DFT results

## Ge2S2SeTe in P3m1, trigonal, in the unit cell of Sn2S2SeTe
rVV10 results
lowest Γ-point phonon frequency excluding acoustic modes (imaginary reported as negative): -38.60 cm⁻¹

## AgF5Fr in C2/m, monoclinic, +2% (010) biaxial strain, out-of-plane dimension fixed
PET-MAD-S 1.6 (machine-learned potential) results
lowest Γ-point phonon frequency excluding acoustic modes (imaginary reported as negative): -100.3 cm⁻¹

## CdMgZnSSe2 in Cc, +1.5% uniaxial strain along [010]
DFT-PBEsol results
lowest Γ-point phonon frequency excluding acoustic modes (imaginary reported as negative): 45.68 cm⁻¹
orientationally averaged electronic relative permittivity ε_r,∞: 6.074
polarization-averaged long-wavelength refractive index: 2.465

## CaCo2GaSi in I4mm, tetragonal, in the unit cell of CaCo2SiSb
DFT-HSE06 results
lowest Γ-point phonon frequency excluding acoustic modes (imaginary reported as negative): 147.9 cm⁻¹